Simulation summary

According to transition-state theory with Eckart tunneling on PBE0-D3(BJ)//ωB97X-D3(BJ), the gas-phase reaction RuO4 + Si(OH)(OSiH3)3 → RuO3(OSi(OSiH3)3)(OH) (second reactant: a molecular model of a lone silanol; surface modeled: silica) (remark: not checked against measurements) has a log10 of the high-pressure-limit rate constant (cm³ molecule⁻¹ s⁻¹) at 100 °C of -30.4, a log10 of the high-pressure-limit rate constant (cm³ molecule⁻¹ s⁻¹) at 200 °C of -27.2, a log10 of the high-pressure-limit rate constant (cm³ molecule⁻¹ s⁻¹) at 300 °C of -25.2 and a log10 of the high-pressure-limit rate constant (cm³ molecule⁻¹ s⁻¹) at 400 °C of -23.7.

At the transition-state theory with Eckart tunneling on ωB97M-V//ωB97X-D3(BJ) level, the gas-phase reaction MoH2Cp2 + HOSiH2OSiH2OH → MoH(OSiH2OSiH2OH)Cp2 + H2 (second reactant: a molecular model of a pair of neighbouring silanols; surface modeled: silica) (remark: not checked against measurements; a proton relay through the neighboring OH wasn't searched, and can be far lower) shows a log10 of the high-pressure-limit rate constant (cm³ molecule⁻¹ s⁻¹) at 100 °C of -36.6, a log10 of the high-pressure-limit rate constant (cm³ molecule⁻¹ s⁻¹) at 200 °C of -32.2, a log10 of the high-pressure-limit rate constant (cm³ molecule⁻¹ s⁻¹) at 300 °C of -29.4 and a log10 of the high-pressure-limit rate constant (cm³ molecule⁻¹ s⁻¹) at 400 °C of -27.3.

At the transition-state theory with Eckart tunneling on CCSD(T)//ωB97X-D3(BJ) level, the reaction of BCl₃ with (CH₃)₂NNH₂ to form BCl₂NHN(CH₃)₂ and HCl in the gas phase (remark: the same calculation in ωB97M-V missed its lab check on rates) shows a log10 of the high-pressure-limit rate constant (cm³ molecule⁻¹ s⁻¹) at 100 °C of -16.9, a log10 of the high-pressure-limit rate constant (cm³ molecule⁻¹ s⁻¹) at 200 °C of -16.5, a log10 of the high-pressure-limit rate constant (cm³ molecule⁻¹ s⁻¹) at 300 °C of -16.2 and a log10 of the high-pressure-limit rate constant (cm³ molecule⁻¹ s⁻¹) at 400 °C of -15.9.

According to transition-state theory with Eckart tunneling on r²SCAN-D4//ωB97X-D3(BJ), the gas-phase protolysis Ir(acac)(CO)2 + HN(CH3)2 → Ir(N(CH3)2)(CO)2 + Hacac (Hacac: acetylacetone (enol), acac: acetylacetonate) (remark: the same calculation in ωB97M-V missed its lab check on rates; a lower saddle may exist) has a log10 of the high-pressure-limit rate constant (cm³ molecule⁻¹ s⁻¹) at 100 °C of -26.3, a log10 of the high-pressure-limit rate constant (cm³ molecule⁻¹ s⁻¹) at 200 °C of -23.9, a log10 of the high-pressure-limit rate constant (cm³ molecule⁻¹ s⁻¹) at 300 °C of -22.2 and a log10 of the high-pressure-limit rate constant (cm³ molecule⁻¹ s⁻¹) at 400 °C of -21.1.

At the transition-state theory with Eckart tunneling on PBE0-D3(BJ)//ωB97X-D3(BJ) (ωB97X-V for some structures) level, the gas-phase formation of WF₅I and AlFI₂ from WF₆ and AlI₃ via ligand exchange (remark: not checked against measurements; part of the path wasn't followed, so the barrier may be higher) shows a log10 of the high-pressure-limit rate constant (cm³ molecule⁻¹ s⁻¹) at 100 °C of -18.2, a log10 of the high-pressure-limit rate constant (cm³ molecule⁻¹ s⁻¹) at 200 °C of -17.4, a log10 of the high-pressure-limit rate constant (cm³ molecule⁻¹ s⁻¹) at 300 °C of -16.9 and a log10 of the high-pressure-limit rate constant (cm³ molecule⁻¹ s⁻¹) at 400 °C of -16.5.

According to transition-state theory with Eckart tunneling on PBE0-D3(BJ)//ωB97X-D3(BJ), the gas-phase ligand exchange MoCl4 + SiH2I2 → MoCl3I + SiH2ClI (remark: not checked against measurements) has a log10 of the high-pressure-limit rate constant (cm³ molecule⁻¹ s⁻¹) at 100 °C of -22.5, a log10 of the high-pressure-limit rate constant (cm³ molecule⁻¹ s⁻¹) at 200 °C of -20.9, a log10 of the high-pressure-limit rate constant (cm³ molecule⁻¹ s⁻¹) at 300 °C of -19.8 and a log10 of the high-pressure-limit rate constant (cm³ molecule⁻¹ s⁻¹) at 400 °C of -19.0.

At the transition-state theory with Eckart tunneling on r²SCAN-D4//ωB97X-D3(BJ) level, the formation of CoH(NH₂)(CO)₂(NO) from Co(CO)₂(NO) and NH₃ by gas-phase oxidative addition (remark: the same calculation in ωB97M-V missed its lab check on rates; spin-contaminated; may be far slower at low pressure) shows a log10 of the high-pressure-limit rate constant (cm³ molecule⁻¹ s⁻¹) at 100 °C of -27.4, a log10 of the high-pressure-limit rate constant (cm³ molecule⁻¹ s⁻¹) at 200 °C of -24.4, a log10 of the high-pressure-limit rate constant (cm³ molecule⁻¹ s⁻¹) at 300 °C of -22.4 and a log10 of the high-pressure-limit rate constant (cm³ molecule⁻¹ s⁻¹) at 400 °C of -20.9.

According to transition-state theory with Eckart tunneling on ωB97M-V//ωB97X-D3(BJ), the gas-phase reaction H2O + SiCl(OSiH3)3 → HCl + Si(OH)(OSiH3)3 (second reactant: a molecular model of a chloride; surface modeled: silica) (remark: not checked against measurements) has a log10 of the high-pressure-limit rate constant (cm³ molecule⁻¹ s⁻¹) at 100 °C of -25.2, a log10 of the high-pressure-limit rate constant (cm³ molecule⁻¹ s⁻¹) at 200 °C of -23.0, a log10 of the high-pressure-limit rate constant (cm³ molecule⁻¹ s⁻¹) at 300 °C of -21.5 and a log10 of the high-pressure-limit rate constant (cm³ molecule⁻¹ s⁻¹) at 400 °C of -20.4.

According to transition-state theory with Eckart tunneling on ωB97M-V//ωB97X-D3(BJ), the gas-phase reaction MoCl5 + Si(NH2)(OSiH3)3 → Mo(NH2)Cl4 + SiCl(OSiH3)3 (second reactant: a molecular model of an amino group on oxide; surface modeled: silicon oxynitride) (remark: not checked against measurements; overstated, as the saddle lies below the reactants) has a log10 of the high-pressure-limit rate constant (cm³ molecule⁻¹ s⁻¹) at 100 °C of -18.0, a log10 of the high-pressure-limit rate constant (cm³ molecule⁻¹ s⁻¹) at 200 °C of -17.9, a log10 of the high-pressure-limit rate constant (cm³ molecule⁻¹ s⁻¹) at 300 °C of -17.8 and a log10 of the high-pressure-limit rate constant (cm³ molecule⁻¹ s⁻¹) at 400 °C of -17.7.

At the transition-state theory with Eckart tunneling on PBE0-D3(BJ)//ωB97X-D3(BJ) (ωB97X-V for some structures) level, the gas-phase oxygen transfer Ru(PhEt) + N2O → RuO(PhEt) + N2 (PhEt: ethylbenzene) (remark: the same calculation in ωB97M-V missed its lab check on rates; a lower saddle may exist; needs a change of spin, so may be far slower; overstated, as the saddle lies below the reactants) shows a log10 k_HPL (triplet pathway, T = 100 °C, k in cm³/molecule/s) of -11.4, a log10 k_HPL (triplet pathway, T = 200 °C, k in cm³/molecule/s) of -12.0, a log10 k_HPL (triplet pathway, T = 300 °C, k in cm³/molecule/s) of -12.4 and a log10 k_HPL (triplet pathway, T = 400 °C, k in cm³/molecule/s) of -12.6.

At the transition-state theory with Eckart tunneling on PW6B95-D3(BJ)//ωB97X-D3(BJ) level, the gas-phase protolysis Rh(CH2CHCH2)3 + CH3OH → Rh(CH2CHCH2)2(CH3O) + CH3CHCH2 (remark: the same calculation in ωB97M-V missed its lab check on rates) shows a log10 of the high-pressure-limit rate constant (cm³ molecule⁻¹ s⁻¹) at 100 °C of -23.1, a log10 of the high-pressure-limit rate constant (cm³ molecule⁻¹ s⁻¹) at 200 °C of -21.4, a log10 of the high-pressure-limit rate constant (cm³ molecule⁻¹ s⁻¹) at 300 °C of -20.2 and a log10 of the high-pressure-limit rate constant (cm³ molecule⁻¹ s⁻¹) at 400 °C of -19.4.

According to transition-state theory with Eckart tunneling on PW6B95-D3(BJ)//ωB97X-D3(BJ), the gas-phase formation of NbHF₄ and SiF(CH₃)₃ from NbF₅ and SiH(CH₃)₃ via ligand exchange (remark: not checked against measurements) has a log10 of the high-pressure-limit rate constant (cm³ molecule⁻¹ s⁻¹) at 100 °C of -21.5, a log10 of the high-pressure-limit rate constant (cm³ molecule⁻¹ s⁻¹) at 200 °C of -20.0, a log10 of the high-pressure-limit rate constant (cm³ molecule⁻¹ s⁻¹) at 300 °C of -19.1 and a log10 of the high-pressure-limit rate constant (cm³ molecule⁻¹ s⁻¹) at 400 °C of -18.4.

According to transition-state theory with Eckart tunneling on PW6B95-D3(BJ)//ωB97X-D3(BJ), the gas-phase reaction Ru(EtCp)(dmpd) + Si(OH)(NH2)3 → Ru(OSi(NH2)3)(dmpd) + EtCpH (second reactant: a molecular model of a silanol on nitride; surface modeled: silicon nitride; EtCpH: 1-ethylcyclopentadiene, dmpd: 2,4-dimethylpentadienyl) (remark: not checked against measurements; another of the model's groups binds in the highest saddle, which may lie too low; part of the path wasn't followed, so the barrier may be higher) has a log10 of the high-pressure-limit rate constant (cm³ molecule⁻¹ s⁻¹) at 100 °C of -35.5, a log10 of the high-pressure-limit rate constant (cm³ molecule⁻¹ s⁻¹) at 200 °C of -31.6, a log10 of the high-pressure-limit rate constant (cm³ molecule⁻¹ s⁻¹) at 300 °C of -29.1 and a log10 of the high-pressure-limit rate constant (cm³ molecule⁻¹ s⁻¹) at 400 °C of -27.3.

At the transition-state theory with Eckart tunneling on PW6B95-D3(BJ)//ωB97X-D3(BJ) level, the bimolecular gas-phase abstraction step CH₃ + Al(CH₃)₃ → CH₄ + Al(CH₂)(CH₃)₂ shows a log10 of the high-pressure-limit rate constant (cm³ molecule⁻¹ s⁻¹) at 100 °C of -16.8, a log10 of the high-pressure-limit rate constant (cm³ molecule⁻¹ s⁻¹) at 200 °C of -15.9, a log10 of the high-pressure-limit rate constant (cm³ molecule⁻¹ s⁻¹) at 300 °C of -15.3 and a log10 of the high-pressure-limit rate constant (cm³ molecule⁻¹ s⁻¹) at 400 °C of -14.9.

At the transition-state theory with Eckart tunneling on ωB97M-V//ωB97X-D3(BJ) level, the gas-phase protolysis WOCl4 + N2H4 → WO(NH2NH)Cl3 + HCl (remark: this method missed its lab check on rates; overstated, as the saddle lies below the reactants) shows a log10 of the high-pressure-limit rate constant (cm³ molecule⁻¹ s⁻¹) at 100 °C of -12.9, a log10 of the high-pressure-limit rate constant (cm³ molecule⁻¹ s⁻¹) at 200 °C of -13.3, a log10 of the high-pressure-limit rate constant (cm³ molecule⁻¹ s⁻¹) at 300 °C of -13.5 and a log10 of the high-pressure-limit rate constant (cm³ molecule⁻¹ s⁻¹) at 400 °C of -13.6.

At the transition-state theory with Eckart tunneling on PW6B95-D3(BJ)//ωB97X-D3(BJ) level, the reaction of MoO₂Cl₂ with CH₃OH to form MoO₂(CH₃O)Cl and HCl in the gas phase (remark: the same calculation in ωB97M-V missed its lab check on rates) shows a log10 of the high-pressure-limit rate constant (cm³ molecule⁻¹ s⁻¹) at 100 °C of -19.0, a log10 of the high-pressure-limit rate constant (cm³ molecule⁻¹ s⁻¹) at 200 °C of -18.0, a log10 of the high-pressure-limit rate constant (cm³ molecule⁻¹ s⁻¹) at 300 °C of -17.3 and a log10 of the high-pressure-limit rate constant (cm³ molecule⁻¹ s⁻¹) at 400 °C of -16.8.

According to transition-state theory with Eckart tunneling on PW6B95-D3(BJ)//ωB97X-D3(BJ), the gas-phase reaction CH3C(O)OH + cyclo[CH2SiH2CH2SiH2] → CH3SiH2CH2SiH2OC(CH3)O (second reactant: a molecular model of a carbosilane ring of two Si; surface modeled: a low-k organosilicate) (remark: not checked against measurements) has a log10 of the high-pressure-limit rate constant (cm³ molecule⁻¹ s⁻¹) at 100 °C of -28.7, a log10 of the high-pressure-limit rate constant (cm³ molecule⁻¹ s⁻¹) at 200 °C of -26.0, a log10 of the high-pressure-limit rate constant (cm³ molecule⁻¹ s⁻¹) at 300 °C of -24.1 and a log10 of the high-pressure-limit rate constant (cm³ molecule⁻¹ s⁻¹) at 400 °C of -22.7.

According to transition-state theory with Eckart tunneling on r²SCAN-D4//ωB97X-D3(BJ), the gas-phase reaction Ru(chd)(CO)2 + SiF(OH)(OSiH3)2 → RuH(OSiF(OSiH3)2)(chd)(CO)2 (second reactant: a molecular model of a silanol beside a fluoride; surface modeled: silica; chd: 1,3-cyclohexadiene) (remark: not checked against measurements; part of the path wasn't followed, so the barrier may be higher) has a log10 of the high-pressure-limit rate constant (cm³ molecule⁻¹ s⁻¹) at 100 °C of -25.1, a log10 of the high-pressure-limit rate constant (cm³ molecule⁻¹ s⁻¹) at 200 °C of -23.6, a log10 of the high-pressure-limit rate constant (cm³ molecule⁻¹ s⁻¹) at 300 °C of -22.6 and a log10 of the high-pressure-limit rate constant (cm³ molecule⁻¹ s⁻¹) at 400 °C of -21.8.

At the transition-state theory with Eckart tunneling on r²SCAN-D4//ωB97X-D3(BJ) level, the reaction of SiF₄ with HCl to form SiClF₃ and HF in the gas phase (remark: the same calculation in ωB97M-V missed its lab check on rates) shows a log10 of the high-pressure-limit rate constant (cm³ molecule⁻¹ s⁻¹) at 100 °C of -32.3, a log10 of the high-pressure-limit rate constant (cm³ molecule⁻¹ s⁻¹) at 200 °C of -28.2, a log10 of the high-pressure-limit rate constant (cm³ molecule⁻¹ s⁻¹) at 300 °C of -25.4 and a log10 of the high-pressure-limit rate constant (cm³ molecule⁻¹ s⁻¹) at 400 °C of -23.4.

According to transition-state theory with Eckart tunneling on PW6B95-D3(BJ)//ωB97X-D3(BJ), gas-phase silyl group transfer between TiF₄ and Si₂Cl₆ producing Ti(SiCl₃)F₃ and SiCl₃F (remark: not checked against measurements; a far lower saddle may exist; another path may be far faster) has a log10 of the high-pressure-limit rate constant (cm³ molecule⁻¹ s⁻¹) at 100 °C of -40.0, a log10 of the high-pressure-limit rate constant (cm³ molecule⁻¹ s⁻¹) at 200 °C of -34.6, a log10 of the high-pressure-limit rate constant (cm³ molecule⁻¹ s⁻¹) at 300 °C of -31.1 and a log10 of the high-pressure-limit rate constant (cm³ molecule⁻¹ s⁻¹) at 400 °C of -28.6.

According to transition-state theory with Eckart tunneling on PW6B95-D3(BJ)//ωB97X-D3(BJ), the gas-phase ligand exchange Mo(CH2CHCH2)Cp(CO)2 + AlCl3 → MoCpCl(CO)2 + Al(CH2CHCH2)Cl2 (remark: not checked against measurements; in ωB97M-V at 300 °C it's limited by the products' separation, so only an upper bound) has a log10 of the high-pressure-limit rate constant (cm³ molecule⁻¹ s⁻¹) at 100 °C of -28.5, a log10 of the high-pressure-limit rate constant (cm³ molecule⁻¹ s⁻¹) at 200 °C of -24.0, a log10 of the high-pressure-limit rate constant (cm³ molecule⁻¹ s⁻¹) at 300 °C of -21.1 and a log10 of the high-pressure-limit rate constant (cm³ molecule⁻¹ s⁻¹) at 400 °C of -19.0.

According to transition-state theory with Eckart tunneling on PW6B95-D3(BJ)//ωB97X-D3(BJ), the gas-phase reaction HfI4 + Si(NH2)(OSiH3)3 → Hf(NH2)I3 + SiI(OSiH3)3 (second reactant: a molecular model of an amino group on oxide; surface modeled: silicon oxynitride) (remark: not checked against measurements; the pair has a much lower bound form, so the molecule may stay on the site instead; another of the model's groups binds in the highest saddle, which may lie too low) has a log10 of the high-pressure-limit rate constant (cm³ molecule⁻¹ s⁻¹) at 100 °C of -19.0, a log10 of the high-pressure-limit rate constant (cm³ molecule⁻¹ s⁻¹) at 200 °C of -18.8, a log10 of the high-pressure-limit rate constant (cm³ molecule⁻¹ s⁻¹) at 300 °C of -18.6 and a log10 of the high-pressure-limit rate constant (cm³ molecule⁻¹ s⁻¹) at 400 °C of -18.4.

According to transition-state theory with Eckart tunneling on ωB97M-V//ωB97X-D3(BJ), the gas-phase ligand exchange NbF5 + Al(CH3)3 → Nb(CH3)F4 + Al(CH3)2F (remark: not checked against measurements; in ωB97M-V at 300 °C it's limited by collisions, so only an upper bound; overstated, as the saddle lies below the reactants) has a log10 of the high-pressure-limit rate constant (cm³ molecule⁻¹ s⁻¹) at 100 °C of -9.5, a log10 of the high-pressure-limit rate constant (cm³ molecule⁻¹ s⁻¹) at 200 °C of -9.5, a log10 of the high-pressure-limit rate constant (cm³ molecule⁻¹ s⁻¹) at 300 °C of -9.4 and a log10 of the high-pressure-limit rate constant (cm³ molecule⁻¹ s⁻¹) at 400 °C of -9.5.

According to transition-state theory with Eckart tunneling on ωB97M-V//ωB97X-D3(BJ), the gas-phase protolysis Cu(acac)2 + HCOOH → Cu(HCOO)(acac) + Hacac (Hacac: acetylacetone (enol), acac: acetylacetonate) (remark: this method missed its lab check on rates; overstated, as the saddle lies below the reactants) has a log10 of the high-pressure-limit rate constant (cm³ molecule⁻¹ s⁻¹) at 100 °C of -14.6, a log10 of the high-pressure-limit rate constant (cm³ molecule⁻¹ s⁻¹) at 200 °C of -14.6, a log10 of the high-pressure-limit rate constant (cm³ molecule⁻¹ s⁻¹) at 300 °C of -14.6 and a log10 of the high-pressure-limit rate constant (cm³ molecule⁻¹ s⁻¹) at 400 °C of -14.6.

According to transition-state theory with Eckart tunneling on ωB97M-V//ωB97X-D3(BJ), the gas-phase silylation AlH(CH3)2 + Si2Cl6 → Al(SiCl3)(CH3)2 + SiHCl3 (remark: not checked against measurements; a far lower saddle may exist) has a log10 of the high-pressure-limit rate constant (cm³ molecule⁻¹ s⁻¹) at 100 °C of -23.8, a log10 of the high-pressure-limit rate constant (cm³ molecule⁻¹ s⁻¹) at 200 °C of -21.9, a log10 of the high-pressure-limit rate constant (cm³ molecule⁻¹ s⁻¹) at 300 °C of -20.7 and a log10 of the high-pressure-limit rate constant (cm³ molecule⁻¹ s⁻¹) at 400 °C of -19.8.

According to transition-state theory with Eckart tunneling on PW6B95-D3(BJ)//ωB97X-D3(BJ), the gas-phase protolysis SiH2Cl2 + HI → SiHCl2I + H2 (remark: the same calculation in ωB97M-V missed its lab check on rates) has a log10 of the high-pressure-limit rate constant (cm³ molecule⁻¹ s⁻¹) at 100 °C of -33.9, a log10 of the high-pressure-limit rate constant (cm³ molecule⁻¹ s⁻¹) at 200 °C of -29.4, a log10 of the high-pressure-limit rate constant (cm³ molecule⁻¹ s⁻¹) at 300 °C of -26.5 and a log10 of the high-pressure-limit rate constant (cm³ molecule⁻¹ s⁻¹) at 400 °C of -24.4.

At the transition-state theory with Eckart tunneling on CCSD(T)//ωB97X-D3(BJ) level, the gas-phase abstraction InF3 + CH3 → InF2 + CH3F (remark: this method's rates of abstraction were about tenfold off measurements; its basis overbinds saddles with such heavy atoms, so the barrier is probably too low) shows a log10 of the high-pressure-limit rate constant (cm³ molecule⁻¹ s⁻¹) at 100 °C of -23.3, a log10 of the high-pressure-limit rate constant (cm³ molecule⁻¹ s⁻¹) at 200 °C of -20.9, a log10 of the high-pressure-limit rate constant (cm³ molecule⁻¹ s⁻¹) at 300 °C of -19.3 and a log10 of the high-pressure-limit rate constant (cm³ molecule⁻¹ s⁻¹) at 400 °C of -18.1.

At the transition-state theory with Eckart tunneling on PW6B95-D3(BJ)//ωB97X-D3(BJ) level, the formation of PtH(CH₃)₂(NH₂) from Pt(CH₃)₂ and NH₃ by gas-phase oxidative addition (remark: the same calculation in ωB97M-V missed its lab check on rates; may be far slower at low pressure) shows a log10 of the high-pressure-limit rate constant (cm³ molecule⁻¹ s⁻¹) at 100 °C of -24.0, a log10 of the high-pressure-limit rate constant (cm³ molecule⁻¹ s⁻¹) at 200 °C of -21.8, a log10 of the high-pressure-limit rate constant (cm³ molecule⁻¹ s⁻¹) at 300 °C of -20.2 and a log10 of the high-pressure-limit rate constant (cm³ molecule⁻¹ s⁻¹) at 400 °C of -19.1.

At the transition-state theory with Eckart tunneling on r²SCAN-D4//ωB97X-D3(BJ) level, the formation of IrH(NH₂)Cl₃ from IrCl₃ and NH₃ by gas-phase oxidative addition (remark: the same calculation in ωB97M-V missed its lab check on rates; needs a change of spin, so may be far slower; may be far slower at low pressure; the pair may be trapped as a complex; strong spin-orbit coupling is left out) shows a log10 k_HPL (triplet pathway, T = 100 °C, k in cm³/molecule/s) of -9.6, a log10 k_HPL (triplet pathway, T = 200 °C, k in cm³/molecule/s) of -10.3, a log10 k_HPL (triplet pathway, T = 300 °C, k in cm³/molecule/s) of -10.8 and a log10 k_HPL (triplet pathway, T = 400 °C, k in cm³/molecule/s) of -11.2.

At the transition-state theory with Eckart tunneling on r²SCAN-D4//ωB97X-D3(BJ) (ωB97X-V for some structures) level, the gas-phase formation of MoHCl₄ and SiHCl₃ from MoCl₅ and SiH₂Cl₂ via ligand exchange (remark: not checked against measurements) shows a log10 of the high-pressure-limit rate constant (cm³ molecule⁻¹ s⁻¹) at 100 °C of -21.8, a log10 of the high-pressure-limit rate constant (cm³ molecule⁻¹ s⁻¹) at 200 °C of -20.5, a log10 of the high-pressure-limit rate constant (cm³ molecule⁻¹ s⁻¹) at 300 °C of -19.6 and a log10 of the high-pressure-limit rate constant (cm³ molecule⁻¹ s⁻¹) at 400 °C of -18.9.

According to transition-state theory with Eckart tunneling on PW6B95-D3(BJ)//ωB97X-D3(BJ), the gas-phase reaction Si(CH3)3(OCH3) + Si(OH)(NH2)3 → Si(CH3)3(OSi(NH2)3) + CH3OH (second reactant: a molecular model of a silanol on nitride; surface modeled: silicon nitride) (remark: not checked against measurements) has a log10 of the high-pressure-limit rate constant (cm³ molecule⁻¹ s⁻¹) at 100 °C of -31.9, a log10 of the high-pressure-limit rate constant (cm³ molecule⁻¹ s⁻¹) at 200 °C of -28.8, a log10 of the high-pressure-limit rate constant (cm³ molecule⁻¹ s⁻¹) at 300 °C of -26.7 and a log10 of the high-pressure-limit rate constant (cm³ molecule⁻¹ s⁻¹) at 400 °C of -25.2.

According to transition-state theory with Eckart tunneling on PBE0-D3(BJ)//ωB97X-D3(BJ), gas-phase silyl group transfer between GeCl₄ and SiHCl₃ producing GeCl₃SiCl₃ and HCl (remark: not checked against measurements) has a log10 of the high-pressure-limit rate constant (cm³ molecule⁻¹ s⁻¹) at 100 °C of -47.6, a log10 of the high-pressure-limit rate constant (cm³ molecule⁻¹ s⁻¹) at 200 °C of -40.7, a log10 of the high-pressure-limit rate constant (cm³ molecule⁻¹ s⁻¹) at 300 °C of -36.1 and a log10 of the high-pressure-limit rate constant (cm³ molecule⁻¹ s⁻¹) at 400 °C of -32.8.